Simulation summary

crystal; symmetry; functional; result
RbTl2SbO4; Cm, monoclinic; r2SCAN shifted to the HSE06 gap; "real part of the refractive index at 589 nm with the electric field 21° off the a axis 2.04; refractive index at 60° from [001] at a wavelength of 589 nm 2.11; refractive index n along [010] at λ = 589 nm 2.12"
BaSn2Te3; C2/c, monoclinic; r2SCAN+rVV10 shifted to the HSE06 gap; "refractive index n along [010] at λ = 589 nm 4.02; refractive index n in the crystallographic c direction at λ = 589 nm 5.47; refractive index n at 589 nm for polarisation normal to (100) 5.31"
cobalt(II) tetrachloroaluminate; C2/c, monoclinic; r2SCAN+U+rVV10 shifted to the HSE06 gap; "refractive index n at 589 nm for polarisation normal to (100) 1.71; refractive index n along [010] at λ = 589 nm 1.73; refractive index n in the crystallographic c direction at λ = 589 nm 1.75"
Na2PbTcCl8; P2/m; r2SCAN+rVV10 shifted to the HSE06 gap; "real part of the refractive index at 589 nm with the electric field 39° off the a axis 2.00; refractive index n along [010] at λ = 589 nm 2.11; refractive index at 39° from [001] at a wavelength of 589 nm 2.14"
C14H10O2N2Cl2; P-1, triclinic; r2SCAN+rVV10 shifted to the HSE06 gap; "real part of the refractive index at 589 nm with the electric field 52° off the a axis 1.56; real part of the refractive index at 589 nm with the electric field 38° off the a axis 2.01; refractive index at 37° from [001] at a wavelength of 589 nm 2.03"
Cs3Cr2Cl9; P6_3/mmc, hexagonal; r2SCAN+U+rVV10 shifted to the HSE06 gap; "refractive index perpendicular to the c axis at 589 nm 1.82; refractive index n in the crystallographic c direction at λ = 589 nm 1.84"
CoGa2Br6Cl2; C2/m; r2SCAN+U+rVV10 shifted to the HSE06 gap; "refractive index n along [010] at λ = 589 nm 1.88; refractive index at 19° from [001] at a wavelength of 589 nm 1.88; real part of the refractive index at 589 nm with the electric field 13° off the a axis 1.94"
BaTeF6; Fdd2, orthorhombic; r2SCAN shifted to the HSE06 gap; "refractive index for 589 nm light polarised parallel to the a-axis 1.61; refractive index n along [010] at λ = 589 nm 1.62; refractive index n in the crystallographic c direction at λ = 589 nm 1.59"